First-principles data

## single gas-phase pair of neutral Ne and Lu atoms, different orbitals for different spins, lowest state found
scalar-relativistic Hartree-Fock results
remark: unlike r2SCAN's
number of spin-up minus spin-down electrons with the atoms 0.7 Å apart: 3
number of spin-up minus spin-down electrons with the atoms 0.8 Å apart: 3
number of spin-up minus spin-down electrons with the atoms 0.9 Å apart: 3

## single gas-phase pair of neutral Al and Nb atoms, different orbitals for different spins, lowest state found
scalar-relativistic MP2 results
remark: less sure, as one determinant describes the pair poorly; unlike r2SCAN's
number of spin-up minus spin-down electrons with the atoms 1.8 Å apart: 0.00

## single gas-phase pair of neutral O and Pb atoms, different orbitals for different spins, lowest state found
scalar-relativistic ωB97M-V results
remark: unlike r2SCAN's
number of spin-up minus spin-down electrons with the atoms 1.1 Å apart: 0.00

## single gas-phase pair of neutral Si and Mn atoms, different orbitals for different spins, lowest state found
scalar-relativistic ωB97M-V results
remark: unlike r2SCAN's
number of spin-up minus spin-down electrons with the atoms 1 Å apart: 1
number of spin-up minus spin-down electrons with the atoms 1.2 Å apart: 3

## an isolated pair of neutral Ar and Nb atoms, lowest electronic state found, spin-unrestricted
scalar-relativistic r2SCAN results
number of spin-up minus spin-down electrons with the atoms 0.6 Å apart: 3
number of spin-up minus spin-down electrons with the atoms 0.7 Å apart: 1
number of spin-up minus spin-down electrons with the atoms 0.8 Å apart: 3
number of spin-up minus spin-down electrons with the atoms 0.9 Å apart: 3
number of spin-up minus spin-down electrons with the atoms 1 Å apart: 1
number of spin-up minus spin-down electrons with the atoms 1.1 Å apart: 5

## single gas-phase pair of neutral Al and V atoms, different orbitals for different spins, lowest state found
scalar-relativistic CCSD(T) results
remark: unlike r2SCAN's
number of spin-up minus spin-down electrons with the atoms 0.8 Å apart: 2
number of spin-up minus spin-down electrons with the atoms 1 Å apart: 4

## single gas-phase pair of neutral F and Co atoms, different orbitals for different spins, lowest state found
scalar-relativistic ωB97M-V results
remark: unlike r2SCAN's
number of spin-up minus spin-down electrons with the atoms 0.2 Å apart: 0.00

## single gas-phase pair of neutral Co and Nb atoms, different orbitals for different spins, lowest state found
scalar-relativistic ωB97M-V results
remark: unlike r2SCAN's
number of spin-up minus spin-down electrons with the atoms 1.1 Å apart: 2
number of spin-up minus spin-down electrons with the atoms 1.2 Å apart: 2